Computed values

Task: estimate the PBEsol result for a (112̄0) slab of hexagonal AlCCrZr in No. 187 (4.6 Å film).
Answer: surface energy γ 2.03 J/m2

Task: estimate the r²SCAN result for a (110) slab of cubic InLi₂Mg in No. 225 (9.4 Å film).
Answer: surface energy γ 0.69 J/m2

Q: What does SevenNet-0 (machine-learned potential) give for a (112̄0) slab of rhombohedral KPrS₂ in No. 166 (4.1 Å film)?
A: The surface energy γ is 0.54 J/m2.

Q: What does WC give for the (001) surface of SrAgTaS4 in P21/m (7.7 Å film) (remark: doubtful: it includes the strain energy of another functional's geometry)?
A: The surface energy γ is 0.34 J/m2.

Q: What does MACE-MPA-0 (machine-learned potential) give for a (100) slab of orthorhombic In₂IrO₆ in No. 58 (10.0 Å film)?
A: The surface energy γ is 0.57 J/m2.

Q: What does PBEsol give for a (111) slab of cubic GaRh₃ in No. 221 (6.6 Å film)?
A: The surface energy γ is 1.75 J/m2.

Task: estimate the PET-OMAD-S (machine-learned potential) result for a (101) slab of tetragonal Ni₂Se₂Tl in No. 139 (11.0 Å film).
Answer: surface energy γ 0.42 J/m2

Q: What does PBEsol give for a (100) slab of orthorhombic Cu₂GaLa₂ in No. 71 (6.4 Å film)?
A: The surface energy γ is 1.10 J/m2.

Q: What does LDA give for the (110) surface of Sc5Ru4In in P4/mmm (4.5 Å film) (remark: doubtful: it includes the strain energy of another functional's geometry)?
A: The surface energy γ is 1.96 J/m2.

Q: What does HSE06 give for the (10-10) surface of Ti3Co2Au3 in P-62m (5.9 Å film) (remark: doubtful: it includes the strain energy of another functional's geometry)?
A: The surface energy γ is 2.52 J/m2.

Task: estimate the r²SCAN result for the (010) surface of Nb8Ir in Fmmm (9.7 Å film).
Answer: surface energy γ 2.80 J/m2

Q: What does vdW-DF-cx give for a (110) slab of cubic GaIrRuV in No. 216 (8.5 Å film) (remark: doubtful: it includes the strain energy of another functional's geometry)?
A: The surface energy γ is 2.31 J/m2.

Task: estimate the r2SCAN+rVV10 result for a (110) slab of orthorhombic F₆Pb₂Sr in No. 71 (10.1 Å film).
Answer: surface energy γ 0.43 J/m2

Task: estimate the TM result for a (112̄0) slab of trigonal AuBiIn₂Sn in No. 156 (6.8 Å film) (remark: doubtful: it includes the strain energy of another functional's geometry).
Answer: surface energy γ 0.55 J/m2

Q: What does r2SCAN+SOC give for a (110) slab of tetragonal HfInSc₂ in No. 123 (4.6 Å film)?
A: The surface energy γ is 1.22 J/m2.

Task: estimate the PBEsol result for the (10-10) surface of CaAuAl in P-62m (12.3 Å film).
Answer: surface energy γ 1.00 J/m2

Task: estimate the SevenNet-l3i5+D3(BJ) (machine-learned potential) result for a (100) slab of monoclinic Mg₄NiO₅ in No. 12 (17.1 Å film).
Answer: surface energy γ 3.36 J/m2

Task: estimate the MACE-MPA-0 (machine-learned potential) result for a (100) slab of tetragonal K₂O₄PtRb in No. 119 (9.5 Å film).
Answer: surface energy γ 0.54 J/m2

Q: What does MEAM (force field) give for a (0001) slab of hexagonal CuPd₃ in No. 194 (8.9 Å film)?
A: The surface energy γ is 1.34 J/m2.

Q: What does r²SCAN give for a (100) slab of tetragonal AgTi₃ in No. 129 (4.3 Å film) (remark: doubtful: the cell's symmetry or starting geometry may have kept it from a lower structure)?
A: The surface energy γ is 1.89 J/m2.

Q: What does r²SCAN give for the (100) surface of Ag2InGaTe4 in I-42m (9.4 Å film)?
A: The surface energy γ is 0.50 J/m2.

Q: What does LDA (VWN) give for the (001) surface of Ir2Ni in Immm (11.7 Å film) (remark: doubtful: it includes the strain energy of another functional's geometry)?
A: The surface energy γ is 4.02 J/m2.

Q: What does BLYP give for a (112̄0) slab of rhombohedral GeMoO₂ in No. 166 (8.4 Å film) (remark: doubtful: it includes the strain energy of another functional's geometry)?
A: The surface energy γ is 0.50 J/m2.

Task: estimate the PBEsol result for the (100) surface of Fe2Al in I4/mmm (7.2 Å film).
Answer: surface energy γ 2.58 J/m2

Task: estimate the HSE12s result for the (101) surface of PtCu4 in I4/mmm (10.8 Å film) (remark: doubtful: it includes the strain energy of another functional's geometry).
Answer: surface energy γ 1.52 J/m2

Task: estimate the PET-OMat-S (machine-learned potential) result for the (110) surface of Ag8Zn2Ga in C2/m (7.8 Å film).
Answer: surface energy γ 0.87 J/m2

Task: estimate the PBEsol result for the (11-20) surface of Sr2Ca4La in P3m1 (9.7 Å film).
Answer: surface energy γ 0.53 J/m2

Task: estimate the LDA result for a (112̄0) slab of rhombohedral BaIn₂Ir in No. 160 (4.7 Å film) (remark: doubtful: it includes the strain energy of another functional's geometry).
Answer: surface energy γ 0.89 J/m2

Task: estimate the HSE06 result for the (110) surface of MoPtPd in Imm2 (11.2 Å film) (remark: doubtful: it includes the strain energy of another functional's geometry).
Answer: surface energy γ 2.15 J/m2

Task: estimate the MACE-MPA-0 (machine-learned potential) result for a (110) slab of cubic CuHfRhZn in No. 216 (10.9 Å film).
Answer: surface energy γ 1.39 J/m2

Q: What does r²SCAN give for a (101) slab of tetragonal NiPdSn₄ in No. 123 (7.3 Å film)?
A: The surface energy γ is 0.59 J/m2.

Q: What does r²SCAN give for a (010) slab of orthorhombic AlIn₂Sb₃ in No. 36 (9.1 Å film) (remark: doubtful: it includes the strain energy of another functional's geometry)?
A: The surface energy γ is 0.29 J/m2.